Formula; Space group; System; Functional; Density of electronic states g(E) within roughly 0.4 eV on either side of the Fermi level [states/eV per atom]; Spin polarization near EF [%]; Total spin moment ms of the cell [μ_B]; Largest atomic spin magnetic moment [μ_B]
FeMnBaAs2; No. 119; substitutional cadmium on the manganese site (Cd_Mn), 1 in 5; r²SCAN+rVV10; 0.545; -12.16; 32.23; 3.884